Simulation summary

r2SCAN+rVV10 gives initially bare ZrN(100), after adsorbing 2.4 Cl per nm² (0.84 nm² cell) a work function of 4.48 eV and a change in work function from the unmodified surface of 2.19 eV. PBEsol on rescaled r2SCAN geometries gives a suspended 0.62 nm diameter [100]-oriented nanowire of tetragonal HfAl3 in I4/mmm (D022, Al5Hf2 per repeat unit, i.e. 7 atoms) (remark: this method missed its lab check on elements' work functions; run without spin, though it may be magnetic) a work function of 3.67 eV. RPBE on rescaled r2SCAN geometries predicts that a substrate-free layer, 1.82 nm thick, parallel to the (111) plane of cubic Nb in Im-3m (19-atomic-layer-thick film) (remark: this method missed its lab check on elements' work functions) has a work function of 3.66 eV. PBEsol on rescaled r2SCAN geometries predicts that a free-standing 0.82 nm diameter [10-10] nanowire of TaSi2 in P6222 (30 atoms per repeat, as Ta10Si20) (remark: this method missed its lab check on elements' work functions) has a work function of 4.28 eV. RPBE//r2SCAN+rVV10 gives Br-adsorbed Ag(111) (θ = 4.6 Br/nm², initially adsorbate-free surface) (in-plane supercell area: 0.86 nm2) (remark: r2SCAN+rVV10 missed its lab check on level shifts) a work function of 5.25 eV and a change in work function from the unmodified surface of 0.99 eV. PBEsol on rescaled r2SCAN geometries gives a substrate-free layer, 0.87 nm thick, parallel to the (111) plane of orthorhombic TiSi2 in Fddd (shortest axis a, longest axis c, slab of 14 atomic planes terminated by Si on both sides, cut 0.28 Å above the next Si plane, top face carrying an ordered Cl layer at 4.4 atoms nm⁻²) (remark: this method missed its lab check on elements' work functions) a work function (mean of the top and bottom faces) of 4.88 eV. rev-vdW-DF2//r2SCAN+rVV10 gives W(110), with half a layer of O in threefold hollows (2×1), after adsorbing 10.6 Cl per nm² (1.13 nm² cell) (remark: a rebuilt layer, which a real surface needn't reach; r2SCAN+rVV10 missed its lab check on level shifts) a work function of 6.22 eV and a change in work function from the unmodified surface of 0.96 eV. RPBE//r2SCAN+rVV10 gives N-adsorbed Ir(100) (θ = 6.8 N/nm², initially adsorbate-free surface) (in-plane supercell area: 1.18 nm2) (remark: r2SCAN+rVV10 missed its lab check on level shifts) a work function of 5.38 eV and a change in work function from the unmodified surface of -0.02 eV.